ScZrH₃ [P4/nmm] by DFT (r2SCAN) → net magnetic moment 0.04 μB per atom
Rb₂WO₄ [Cmcm] by DFT (r2SCAN) → net magnetic moment 0.00 μB per atom
Na₅Bi₂H [Immm] by DFT (r2SCAN) → net magnetic moment 0.00 μB per atom
HgTi₂Si₂N₅ [P3m1] by r²SCAN+rVV10 → net magnetic moment 0.00 μB per atom
LiCuAs₂ [P2₁/c] by DFT (r2SCAN) → net magnetic moment 0.00 μB per atom
Ti₆CuGe [Pm3̄] by DFT (r2SCAN) → net magnetic moment 0.00 μB per atom
V₄AlGeC₂ [P3̄m1] by DFT (r2SCAN) → net magnetic moment 0.00 μB per atom
WOBr₄ [I4] by r²SCAN+rVV10 → net magnetic moment 0.00 μB per atom
galenobismutite (PbBi₂S₄) by DFT (r2SCAN) → net magnetic moment 0.00 μB per atom
ScTaS₄ [P2/m] by vdW-DF3-opt2 → net magnetic moment 0.00 μB per atom
PbICl₃ [C2/m] by r²SCAN+rVV10 → net magnetic moment 0.00 μB per atom
Sc₂OCl₂ [P3̄m1] by r²SCAN+rVV10 → net magnetic moment 0.00 μB per atom
CsHF₂ [Pmn2₁] by DFT (r2SCAN) → net magnetic moment 0.00 μB per atom
Rb₂TiF₆ [P3̄m1] by DFT (r2SCAN) → net magnetic moment 0.00 μB per atom
orthorhombic perovskite BiInO₃ [Pna2₁] by hybrid DFT (HSE06) → net magnetic moment 0.00 μB per atom
InBO₃ [Pnnm] by DFT (r2SCAN) → net magnetic moment 0.00 μB per atom
(HF)₃(NF₃) [P2₁] by r²SCAN+rVV10 → net magnetic moment 0.00 μB per atom
ScCuSi [P6₃/mmc] by DFT (r2SCAN) → net magnetic moment 0.00 μB per atom
LaY2In [P4/mmm] by DFT (r2SCAN) → net magnetic moment 0.39 μB per atom
LaAgNb₄O₁₂ [P2] by DFT (r2SCAN) → net magnetic moment 0.00 μB per atom
CaMgZn₄As₄ [P3̄m1] by DFT (r2SCAN) → net magnetic moment 0.00 μB per atom
Lu6MoSb2 [P-62m] by r²SCAN+rVV10 → net magnetic moment 0.00 μB per atom
LiSr₂Ge₃ [P6/mmm] by DFT (r2SCAN) → net magnetic moment 0.00 μB per atom
Al₃B₄N [Cm] by DFT (r2SCAN) → net magnetic moment 0.00 μB per atom
Li₆Zr₄S₁₁ [C2/m] by DFT (r2SCAN) → net magnetic moment 0.00 μB per atom
Li₃CaCu₂ [Cmmm] by DFT (r2SCAN) → net magnetic moment 0.00 μB per atom
TlErP₂Se₆ [P2₁] by r²SCAN+rVV10 (remark: 4f moments left out) → net magnetic moment 0.00 μB per atom
Ni₃Bi₅S₂ [P3̄m1] by DFT (r2SCAN) → net magnetic moment 0.00 μB per atom
Mg₆PtCd₂ [P6̄2m] by DFT (r2SCAN) → net magnetic moment 0.00 μB per atom
Al₂WO₆ [P312] by r²SCAN+rVV10 → net magnetic moment 0.00 μB per atom
Ti3CdB4 [R-3m] by DFT (r2SCAN) → net magnetic moment 0.00 μB per atom
BiNbO₄ [Cmc2₁] by hybrid DFT (HSE06) → net magnetic moment 0.00 μB per atom